Calculated properties

We ran r2SCAN+U on LaCu3Ni4O12 (Im-3) and found that its highest ν_NQR(O) is 2.64 MHz.
We ran r²SCAN on Sr2CuTaO6 (Fm-3m) and found that its highest ν_NQR(O) is 1.20 MHz.
When InSn2Sb (I-42d) is calculated with r2SCAN+rVV10, the highest ν_NQR(Sb) is 4.85 MHz.